Calculated properties

crystal, system, method, remark, result
Sn in place of one Ni atom 3.4 Å below the ferromagnetic Ni(100) surface, -, rev-vdW-DF2, -, h_Sn above the clean-surface top atomic plane -3.38 Å; Δr(Sn) relative to the lattice site 0.06 Å; shortest Sn–Ni distance 2.52 Å; AIM atomic charge q_Sn 0.58 e; change in the slab's magnetic moment -2.7 μ_B; maximum host-atom displacement 0.16 Å
"hydroxylated anatase TiO2(001), with 4.7 terminal OH per nm²", "surface O atom (bonded to 2 H and Ti; donating 2 H bonds to Cl; 0.4 Å above the adsorbate-free surface's top heavy atom) beside intact adsorbed TiCl4, coverage 0.78 per nm²", r2SCAN on r2SCAN+rVV10 geometries, the real surface's full reconstruction is left out; a bond of the surface opens, "ground-state partial charge on O from Bader analysis -1.26 e; Q_Bader of O (final state, incl. core-hole charge) -1.12 e"
gaseous Ta(SH)5, name: pentakis(sulfanyl)tantalum, G0W0@ωB97X-D3(BJ)//ωB97X-D3(BJ), not checked against measurements, "IE of occupied level 13, numbered from the top with degenerate levels merged 22.1 eV; IE of occupied level 14, numbered from the top with degenerate levels merged 22.5 eV; IE of occupied level 15, numbered from the top with degenerate levels merged 23.1 eV"
"fluorinated monoclinic HfO2(001), with 7.6 bridging F per nm², then modified (added HF: 0.9 per nm²)", "recoil ejection of HfF3 from the surface, HfF3 with its shared ligands kicked outward normal to the surface, its Hf bonded to 4 surface O atoms and its F atoms making 2 bonds to surface Hf, Hf 1.74 Å under the uppermost atom, 1.06 nm², 0 K", r²SCAN, not checked against measurements, energy required to fully detach neutral HfF3 without re-optimisation of either fragment 13.93 eV
low-cristobalite SiO2 (101) facet carrying trimethylsilyloxy groups at 2.4/nm² and OH at 2.4/nm², "C atom (in a molecule with no bond to the surface; bonded to 3 H and C; one of 6 alike) of intact adsorbed W(NtBu)2(NMe2)2, surface coverage 0.61 nm⁻²", HSE06 ΔSCF on r2SCAN+rVV10 geometries, not checked against measurements; one of several forms of this termination, core-level C 1s binding-energy shift (relative to C bonded to 3 H and C in gaseous W(NtBu)2(NMe2)2) -0.62 eV
gaseous RuO2F2, name: difluorodioxoruthenium, binary-encounter-Bethe (BEB) theory on G0W0 levels//ωB97X-D3(BJ), not checked against measurements, σ_max (total electron-impact ionization) 9.62 Å²; electron kinetic energy at the ionisation cross-section peak (E_peak) 107 eV
gas-phase formation of GeH3Cl and SiHCl3 from GeH4 and SiCl4 via ligand exchange, -, r2SCAN-D4//ωB97X-D3(BJ), not checked against measurements, molar reaction enthalpy ΔrH at T = 298 K 23.9 kJ/mol
Hf0.5Zr0.5O2 in space group Pca2₁ (No. 29), "biaxially strained (0%) (101) film, single Hf16Zr16O64 SQS, coherent polarization reversal by exchange of the polar and nonpolar spacer layers", LDA, not checked against measurements; another path to the same state is lower, polarization reversal barrier 98.8 meV per formula unit
"aqueous conversion of [Te(H3SiO4)(OH)3] (seesaw, singlet, ligand bound by 1 O, protonated at O ×3) to [TeO(H3SiO4)(OH)] (trigonal pyramidal, singlet, ligand bound by 1 O, protonated at O ×3)", "balanced by liquid water; ligand, in any protonation state: silicate", ωB97M-V/SMD//B3LYP-D4 with no outer waters, not checked against measurements, standard-state Gibbs free energy change (25 °C) 4.2 kJ/mol
TS3 for Ti–O cleavage by H3PO4 in the TiO2 cluster model Ti(OH)F2-OTi(OH)3 in aqueous solution, "3 further explicit waters, etchant at 1 mol/L, a path on which the metal first binds the new group; at this point: 2 H transfers", B3LYP-D4/C-PCM, -, Ti–O distance to the leaving group 1.824 Å; modulus of the imaginary frequency ωi 737 cm-1
rock salt Al0.75Sc0.25N with Zn on 2.08% of the cation sites and Zr on 2.08% of the cation sites, "stress-free, one quasi-random Al34Sc12ZrZnN48 cell", HSE06 on r2SCAN+rVV10 geometries, this method missed its lab check, calculated electronic band gap (counting any defect levels) 2.69 eV
the reactant complex of the gas-phase protolysis ZrF4 + (CH3)3CNH2 → Zr((CH3)3CNH)F3 + HF, singlet, ωB97X-D3(BJ), -, ΔS with respect to the free reactants at 298 K and 1 bar -155.4 J/(mol K); q_Hirshfeld (first reactant fragment) -0.27 e